Computed values

According to r2SCAN meta-GGA, Nb2TiZnO8 (space group P2) has an electronic dielectric constant of 5.79, a lattice contribution to the permittivity ε_latt of 95.3, a refractive index of 2.41, a Δn of 0.242, a sub-gap reflectivity R of 0.170 and an electronic polarizability of 19.4 Å³ per formula unit.
According to HSE06 hybrid DFT, Hg3Se2Cl2 (space group I213) has an electronic dielectric constant of 5.25, a refractive index of 2.29, a Δn of 0.000, a sub-gap reflectivity R of 0.154 and an electronic polarizability of 26.0 Å³ per formula unit.
According to r2SCAN meta-GGA, Mg(ClO4)2 (space group P21/c) has an electronic dielectric constant of 2.30, a lattice contribution to the permittivity ε_latt of 2.22, a refractive index of 1.52, a Δn of 0.006, a sub-gap reflectivity R of 0.042 and an electronic polarizability of 10.2 Å³ per formula unit.
At the r2SCAN and HSE06 level, Fe2Ca3N4 (space group Imm2) shows an electronic dielectric constant of 5.75, a lattice contribution to the permittivity ε_latt of 7.31, a refractive index of 2.40, a Δn of 0.641, a sub-gap reflectivity R of 0.169 and an electronic polarizability of 21.4 Å³ per formula unit.
At the HSE06 hybrid DFT level, FeCl3 (space group P312) shows an electronic dielectric constant of 4.03, a refractive index of 2.01, a Δn of 0.284, a sub-gap reflectivity R of 0.112 and an electronic polarizability of 11.1 Å³ per formula unit.
At the HSE06 hybrid DFT level, BaPtV2O8 (space group C2/m) shows an electronic dielectric constant of 4.16, a refractive index of 2.04, a Δn of 0.184, a sub-gap reflectivity R of 0.117 and an electronic polarizability of 22.3 Å³ per formula unit.
At the HSE06 hybrid DFT level, Pb2PdSe2O6Cl2 (space group P21/c) shows an electronic dielectric constant of 4.08, a refractive index of 2.02, a Δn of 0.062, a sub-gap reflectivity R of 0.114 and an electronic polarizability of 29.1 Å³ per formula unit.
At the HSE06 hybrid DFT level, PtAgLa2O6 (space group C2/m) shows an electronic dielectric constant of 6.92, a refractive index of 2.63, a Δn of 0.584, a sub-gap reflectivity R of 0.202 and an electronic polarizability of 21.9 Å³ per formula unit.